Computed values

CrNiSi₂ [P2₁]; DFT (r2SCAN); largest atomic moment: 0.37 μB; magnetisation: 0.00 T; size of the spin polarisation at Fermi level: 0.0 %; lead of parallel spins over the best other order: -45.4 meV per magnetic atom
GdSCl [Pmmn]; r²SCAN+rVV10; largest atomic moment: 6.95 μB; magnetisation: 0.00 T; lead of parallel spins over the best other order: -4 meV per magnetic atom
ThUSi [P2₁/m]; DFT (r2SCAN); largest atomic moment: 1.70 μB; magnetisation: 0.33 T; size of the spin polarisation at Fermi level: 35 %; lead of parallel spins over the best other order: 14.1 meV per magnetic atom
TaSeS [P3m1]; r²SCAN+D4 (remark: the magnetic order is undecided); largest atomic moment: 0.34 μB; magnetisation: 0.14 T; size of the spin polarisation at Fermi level: 50 %; lead of parallel spins over the best other order: 0.0 meV per magnetic atom
VGa₂ [I4₁/amd]; DFT (r2SCAN); largest atomic moment: 1.36 μB; magnetisation: 0.00 T; size of the spin polarisation at Fermi level: 0.0 %; lead of parallel spins over the best other order: -22 meV per magnetic atom
BaCrBeP2 [I-4m2]; DFT (r2SCAN); largest atomic moment: 2.98 μB; magnetisation: 0.00 T; size of the spin polarisation at Fermi level: 0.0 %; lead of parallel spins over the best other order: -10 meV per magnetic atom
LaZrSi [I4/mmm]; r²SCAN+rVV10; largest atomic moment: 0.46 μB; magnetisation: 0.23 T; size of the spin polarisation at Fermi level: 5 %; lead of parallel spins over the best other order: 11 meV per magnetic atom
sodium ferrate(V) (Na₃FeO₄) [Fmm2]; r²SCAN+U; largest atomic moment: 2.40 μB; magnetisation: 0.00 T; lead of parallel spins over the best other order: -17 meV per magnetic atom
UMg₂Pt₂ [I4/mmm]; DFT (r2SCAN) (remark: the magnetic order is undecided); largest atomic moment: 2.24 μB; magnetisation: 0.32 T; size of the spin polarisation at Fermi level: 27 %; lead of parallel spins over the best other order: 3 meV per magnetic atom